Computed values

| crystal | case | method | remark | result |
|---|---|---|---|---|
| amorphous In-Ga-O with In:Ga = 1:2 | Ga atom (bonded to 4 O and 1 H; to 4 O without the defect; 1.89 Å from the defect) at interstitial H (charge -1; as H on metal; nearest metals In at 1.8 Å, Ga at 1.9 Å, Ga at 2.6 Å, In at 2.7 Å and Ga at 3.2 Å) | HSE06 on r²SCAN geometries | such values missed their lab check; a learned potential made the glass; usually not the lowest form at this charge | ⁷¹Ga C_Q 21.8 MHz |
| amorphous form of Ga$_2$O$_3$ | Ga atom (bonded to 4 O; to 5 O without the defect; 3.62 Å from the defect) at interstitial H (charge -1; as H on metal; nearest metals Ga at 1.6 Å, Ga at 1.8 Å, Ga at 3.3 Å, Ga at 3.3 Å and Ga at 3.4 Å) | r2SCAN meta-GGA | such values missed their lab check; a learned potential made the glass; usually not the lowest form at this charge | ⁷¹Ga C_Q -24.2 MHz; electric field gradient asymmetry parameter 0.69 |
| amorphous Ga-Zn-O with Ga:Zn = 5:1 | Ga atom (bonded to 4 O; 3.80 Å from the defect) at an O vacancy holding two H (charge +2; as one H on metal and a hydroxyl; the missing O was bonded to 2 Ga and 1 Zn; nearest metals Ga at 1.8 Å, Ga at 2.1 Å, Zn at 2.5 Å, Ga at 2.9 Å and Ga at 3.1 Å) | r2SCAN meta-GGA | such values missed their lab check; a learned potential made the glass | ⁷¹Ga C_Q -8.1 MHz; electric field gradient asymmetry parameter 0.57 |
| amorphous Ga-Zn oxide (Ga:Zn = 2:1) | Ga atom (bonded to 4 O; 2.84 Å from the defect) at an O vacancy (charge +2; the missing O was bonded to 3 Ga; nearest metals Ga at 2.1 Å, Ga at 2.1 Å, Ga at 2.6 Å, Ga at 2.8 Å and Zn at 2.9 Å) | HSE06 on r²SCAN geometries | such values missed their lab check; a learned potential made the glass | ⁷¹Ga C_Q -19.3 MHz |
| In-Ga-Zn oxide (amorphous, 1:4:1 metal atomic ratio) | Ga atom (bonded to 5 O; 2.45 Å from the defect) at interstitial H (charge -1; as a hydroxyl; nearest metals Ga at 2.4 Å, Ga at 2.5 Å, In at 2.5 Å, Ga at 3.3 Å and Ga at 3.5 Å) | r2SCAN meta-GGA | such values missed their lab check; a learned potential made the glass; the structure isn't a minimum in HSE06; metals trap two of the electrons, and in HSE06 such forms are almost never as stable as charge +1; includes a lasting rearrangement of the glass | ⁷¹Ga C_Q 16.4 MHz; electric field gradient asymmetry parameter 0.68 |
| amorphous In-Ga-O with In:Ga = 3:1 | Ga atom (bonded to 4 O; 3.57 Å from the defect) at an O vacancy (charge +2; the missing O was bonded to 3 In; nearest metals In at 2.5 Å, In at 2.6 Å, In at 2.9 Å, Ga at 3.1 Å and In at 3.2 Å) | LAK on r²SCAN geometries | such values missed their lab check; a learned potential made the glass; includes a lasting rearrangement of the glass | ⁷¹Ga C_Q -21.3 MHz |
| In-Ga-Zn oxide (amorphous, 2:1:3 metal atomic ratio) | Ga atom (bonded to 4 O; to 5 O without the defect; 2.24 Å from the defect) at an O vacancy (charge +2; the missing O was bonded to 1 Ga and 3 Zn; nearest metals Zn at 2.2 Å, Ga at 2.2 Å, Zn at 2.2 Å, Zn at 2.6 Å and Ga at 3.2 Å) | r2SCAN meta-GGA | such values missed their lab check; a learned potential made the glass; includes a lasting rearrangement of the glass | ⁷¹Ga C_Q 9.1 MHz; electric field gradient asymmetry parameter 0.69 |
| amorphous In-Ga-O with In:Ga = 1:5 | Ga atom (bonded to 4 O at 1.80 to 1.86 Å), undefected host, quenched structure no. 8 | HSE06 on r²SCAN geometries | such values missed their lab check; a learned potential made the glass | ⁷¹Ga C_Q 20.3 MHz |